Simulation summary

r²SCAN+U+rVV10 gives BiCoMn2O6 (space group P21/c) a mass density of 7.03 g/cc and an energy relative to competing phases of 62 meV atom⁻¹.

r²SCAN+rVV10 predicts that Sn2SbO6 (space group C2, monoclinic) has a mass density of 6.85 g/cc, an energy relative to competing phases of 14 meV atom⁻¹ and a cohesive energy of 4.79 eV/atom.

r²SCAN gives Mg2HgO3 (space group R-3m) a mass density of 6.98 g/cc, an energy relative to competing phases of 23 meV atom⁻¹ and a cohesive energy of 4.16 eV/atom.

r²SCAN predicts that CaRuInGe2 (space group C2/m, monoclinic) has a mass density of 6.30 g/cc, an energy relative to competing phases of 32 meV atom⁻¹, a cohesive energy of 4.17 eV/atom and a density of states at the Fermi level of 0.20 per eV per atom.

r²SCAN+rVV10 gives In2SbTe2 (space group R-3m) a mass density of 5.68 g/cc, an energy relative to competing phases of 20 meV atom⁻¹ and a cohesive energy of 2.95 eV/atom.

r²SCAN gives Nb2Cu2B (space group R-3m) a mass density of 7.57 g/cc, an energy relative to competing phases of 318 meV atom⁻¹, a cohesive energy of 5.41 eV/atom and a density of states at the Fermi level of 0.76 per eV per atom.

r²SCAN predicts that Fe2CuGe (space group P6_3/mmc, hexagonal) has a mass density of 7.75 g/cc, an energy relative to competing phases of 269 meV atom⁻¹, a cohesive energy of 4.06 eV/atom and a density of states at the Fermi level of 0.32 per eV per atom.

GGA-PBEsol predicts that K2CoP (space group Amm2) has a mass density of 2.80 g/cc.